Computed values

[r2SCAN meta-GGA] Ho3Ni6Ga2 in Im-3m: Ho-5d N(EF) per eV per Ho atom = 0.68, Ni-3d N(EF) per eV per Ni atom = 0.42, Ga-4s N(EF) per eV per Ga atom = 0.041, Ga-4p N(EF) per eV per Ga atom = 0.61